First-principles data

With r²SCAN, we obtain for an O atom (neighbours Ga at 1.83 Å (which has 4 O), Zn at 1.93 Å (4 O), Zn at 2.01 Å (5 O), Ga at 2.28 Å (5 O); 2.53 Å from the defect) at interstitial H (charge 0; as H on metal; nearest metals Zn at 1.8 Å, Zn at 1.8 Å, Ga at 2.9 Å, Ga at 2.9 Å and Zn at 3.2 Å) in amorphous multicomponent oxide with In, Ga and Zn cations in a mole ratio of 1:3:6 (remark: a learned potential made the glass; the structure isn't a minimum in HSE06; this form is never the stable one in HSE06) a s-channel spin population in the atom's projector augmented-wave sphere of 0.003 electrons and a p component of the local spin magnetization in the PAW sphere of 0.078 electrons.
With r²SCAN, we obtain for a Zn atom (neighbours O at 1.94, 1.98, 2.17 and 2.26 Å; nearest metal Ga at 2.72 Å; 2.15 Å from the defect) at an O vacancy (charge +1; the missing O was bonded to 1 In, 1 Ga and 2 Zn; nearest metals Zn at 2.2 Å, Ga at 2.3 Å, In at 2.5 Å, Zn at 2.7 Å and Zn at 2.9 Å) in amorphous multicomponent oxide with In, Ga and Zn cations in a mole ratio of 1:1:2 (remark: a learned potential made the glass; this form is never the stable one in HSE06) a s-channel spin population in the atom's projector augmented-wave sphere of 0.024 electrons, a p component of the local spin magnetization in the PAW sphere of 0.026 electrons and a d-projected spin population within the atomic PAW sphere of 0.024 electrons.